DFT results

According to r2SCAN+rVV10, NiIn2Sb3 (Cmc21, #36) has a magnetic moment of 0.00 μB per atom.